First-principles data

yttrium-doped wurtzite AlN (8.33% of cation sites), (0001) film at -3% biaxial strain, one quasi-random Al44Y4N48 cell by r²SCAN+rVV10 => mean Z*⊥(Al), perpendicular to c 2.54 e, average cc component of the Born effective charge tensor of Al 2.68 e, mean Z*⊥(Y), perpendicular to c 3.28 e, average cc component of the Born effective charge tensor of Y 3.33 e, mean Z*⊥(N), perpendicular to c -2.60 e, average cc component of the Born effective charge tensor of N -2.73 e
polar o-phase Hf₀.₅Zr₀.₅O₂ (Pca2_1) doped with Al on 6.25% of cation sites, with 1.56% of the O sites vacant for charge compensation and a further 3.12% vacant uncompensated, stress-free, one quasi-random Hf15Zr15Al2O61 cell by r²SCAN+rVV10 => Z*(Al), mean 3.43 e, Z*(Hf), mean 5.17 e, Z*(Zr), mean 5.09 e, Z*(O), mean -2.63 e
yttrium-doped wurtzite AlN (16.7% of cation sites), (0001) film at +1% biaxial strain, one quasi-random Al40Y8N48 cell by r²SCAN+rVV10 => mean Z*⊥(Al), perpendicular to c 2.58 e, average cc component of the Born effective charge tensor of Al 2.71 e, mean Z*⊥(Y), perpendicular to c 3.19 e, average cc component of the Born effective charge tensor of Y 3.43 e, mean Z*⊥(N), perpendicular to c -2.68 e, average cc component of the Born effective charge tensor of N -2.83 e
HfO₂:Al (Pca2₁, Al on 6.25% of cation sites, 1.56% of O sites vacant for charge balance), dopants filling adjacent (010) cation planes in turn, stress-free, Hf30Al2O63 cell by r²SCAN+rVV10 => Z*(Al), mean 3.28 e, Z*(Hf), mean 5.15 e, Z*(O), mean -2.56 e
tetragonal (P42/nmc) HfO2 with Al on 3.12% of the cation sites and Nb on 3.12% of the cation sites, stress-free, one quasi-random Hf30AlNbO64 cell by r²SCAN+rVV10 (remark: the tetragonal cell is distorted, and is tetragonal only on average; the cell is held, and may deform if free) => Z*(Al), mean 3.24 e, Z*(Hf), mean 5.24 e, Z*(Nb), mean 6.11 e, Z*(O), mean -2.60 e
P42/nmc-phase Hf₀.₅Zr₀.₅O₂ whose cation sites are 6.25% Al and whose O sites are 1.56% vacant, the vacancies compensating the dopant, clamped to the polar phase's (001) plane at -3% biaxial strain, in its own lowest orientation, one quasi-random Hf15Zr15Al2O63 cell by r²SCAN+rVV10 (remark: the tetragonal cell is distorted, and is tetragonal only on average) => Z*(Al), mean 3.23 e, Z*(Hf), mean 5.18 e, Z*(Zr), mean 5.31 e, Z*(O), mean -2.60 e
wurtzite AlN with La on 25% of the cation sites, with the dopants confined to every second basal plane, stress-free, Al36La12N48 cell by r²SCAN+rVV10 => mean Z*⊥(Al), perpendicular to c 2.64 e, average cc component of the Born effective charge tensor of Al 2.72 e, mean Z*⊥(La), perpendicular to c 4.00 e, average cc component of the Born effective charge tensor of La 3.57 e, mean Z*⊥(N), perpendicular to c -2.98 e, average cc component of the Born effective charge tensor of N -2.93 e
Zn/Si co-substituted wurtzite AlN with cation-site fractions of 16.7% Zn and 16.7% Si, (0001) film at -2% biaxial strain, one quasi-random Al32Zn8Si8N48 cell by r²SCAN+rVV10 => mean Z*⊥(Al), perpendicular to c 2.58 e, average cc component of the Born effective charge tensor of Al 2.72 e, mean Z*⊥(Zn), perpendicular to c 1.73 e, average cc component of the Born effective charge tensor of Zn 1.89 e, mean Z*⊥(Si), perpendicular to c 3.13 e, average cc component of the Born effective charge tensor of Si 3.23 e